{"compound": "the gas-phase dissociative electron attachment e⁻ + InCl(OMe) → InCl + OCH3⁻", "method": "r2SCAN-D4//ωB97X-D3(BJ)", "remark": "not checked against measurements", "thermochemical onset at 0 K [eV]": -0.31}
{"compound": "lone sodium atom on a free-standing one-layer 1T-PtSe₂ membrane with one missing Se atom in the top face", "method": "rev-vdW-DF2 on r2SCAN+rVV10 geometries", "remark": "not checked against measurements", "activation energy for passing through the sheet from above, starting from the landing site [eV]": 2.83, "Ea for penetration of the sheet from below, from the landing site [eV]": 2.45}
{"compound": "clean (110) facet of W", "system": "reaction HfCp(NMe2)3 → Hf(C5H5)(NMe2)2* + NMe2* (HfCp(NMe2)3 = (cyclopentadienyl)tris(dimethylamido)hafnium) at a full inhibitor layer of thiophene (bound by thiophene → C4H4S*; 2.7 per nm²), 1.48 nm² cell, gas at 10 Pa", "method": "transition-state theory on r2SCAN+rVV10", "remark": "not checked against measurements; other bonds change too; the product can fall back, so it assumes a further step that takes 1 s; with estimated vibrations", "log10 of the site-normalized net reaction rate in s⁻¹ at 150 °C, with competing channels neglected": -8.5, "log10 of the site-normalized net reaction rate in s⁻¹ at 250 °C, with competing channels neglected": -10.0, "log10 of the site-normalized net reaction rate in s⁻¹ at 350 °C, with competing channels neglected": -11.6}
{"compound": "amorphous mixed oxide of indium, gallium and zinc in the atomic proportions 2:2:1", "system": "O atom (bonded to 3 In and 1 Zn at 1.96 to 2.19 Å), defect-free, quenched sample 3", "method": "r2SCAN", "remark": "such values missed their lab check; a learned potential made the glass", "¹⁷O QCC (C_Q) [MHz]": 2.65, "asymmetry ηQ of the quadrupole coupling tensor": 0.75}
{"compound": "S-site Mo in free-standing 2H-WS₂ single layer", "method": "r2SCAN+rVV10", "remark": "not checked against measurements", "E^f[X⁰] with bcc Mo and α-S as reference states [eV]": 5.56}
{"compound": "anti-aligned bilayer HfSe₂ under interlayer sliding (initial stacking AbC AcB, final stacking AbC BaC)", "system": "at +4% biaxial strain, sites lettered from the bottom, anions in capitals", "method": "optB86b-vdW", "remark": "not checked against measurements; sensitive to the choice of valence shells", "shear domain wall energy (Frenkel-Kontorova model) [eV/nm]": 0.620, "tensile domain wall energy (Frenkel-Kontorova model) [eV/nm]": 0.926, "Frenkel–Kontorova soliton width for a tensile wall [nm]": 6.41}
{"compound": "the reaction Al(EtCp)Cl2* → AlCl2* + (EtCp)* on Al-terminated RuAl(100)", "method": "harmonic transition-state theory on r2SCAN+rVV10//rev-vdW-DF2", "remark": "the same calculation in rev-vdW-DF2 missed its lab check on barriers", "log10 k_fwd (s⁻¹) at 200 °C": 3.0, "log10 k_fwd (s⁻¹) at 300 °C": 4.9, "log10 k_fwd (s⁻¹) at 400 °C": 6.2, "common logarithm of the rate constant of the back reaction in s⁻¹ per site, at 300 °C and unit coverages": 6.8, "log10 of the reactive sticking coefficient at 300 °C": 0.0}
{"compound": "reaction Ru(CH3C(O)CHC(CH2)O)(acac)(CO)2* → Ru(acac)(CO)2* + CH3C(O)CHC(CH2)O* on Ru(10-11)", "system": "acac: acetylacetonate", "method": "optB88-vdW//rev-vdW-DF2", "remark": "the same calculation in rev-vdW-DF2 missed its lab check; close to its periodic image, so may depend on the cell's size", "transition-state energy relative to the adsorbed reactant [eV]": 0.54}
{"compound": "*SiCl₄ → *SiCl₃ + *Cl over Co(0001)", "method": "rev-vdW-DF2", "remark": "not checked against measurements", "reaction energy with each species adsorbed separately [eV]": -1.76}
{"compound": "hydroxylated wurtzite ZnO(0001), with 5.6 bridging OH per nm², after adsorbing 5.5 HF per nm²", "system": "1.08 nm² cell", "method": "r2SCAN+rVV10", "remark": "a rebuilt layer, which a real surface needn't reach; from a provisional projection; the polar slab has an unscreened field", "mean ICOHP of the intact Zn–O back bonds before modification, for surface Zn bonded to 1 F of the added atoms [eV]": -2.01, "final-state average ICOHP of the unbroken back bonds to O of surface Zn atoms having 1 added F neighbours [eV]": -2.02}
{"compound": "amorphous mixed oxide of indium, gallium and zinc in the atomic proportions 1:3:2", "system": "O atom (bonded to 1 In and 2 Ga; to 1 In, 2 Ga and 1 Zn without the defect; 2.74 Å from the defect) at interstitial H (charge -1; as H on metal; nearest metals Ga at 1.6 Å, Ga at 2.4 Å, Zn at 2.4 Å, Ga at 2.8 Å and Zn at 2.9 Å)", "method": "LAK on r2SCAN geometries", "remark": "such values missed their lab check; a learned potential made the glass; usually not the lowest form at this charge; includes a lasting rearrangement of the glass", "¹⁷O QCC (C_Q) [MHz]": 4.10}
{"compound": "a-InGaZnO₄ model prepared by cooling at 3 K/ps", "system": "O atom (bonded to 1 In, 2 Ga and 1 Zn; 2.84 Å from the defect) at an O vacancy holding two H (charge +2; as one H on metal and a hydroxyl; the missing O was bonded to 2 In, 1 Ga and 1 Zn; nearest metals Ga at 1.9 Å, Zn at 2.1 Å, In at 2.3 Å, In at 2.5 Å and Zn at 3.3 Å)", "method": "LAK on r2SCAN geometries", "remark": "such values missed their lab check; a learned potential made the glass", "¹⁷O QCC (C_Q) [MHz]": -2.17}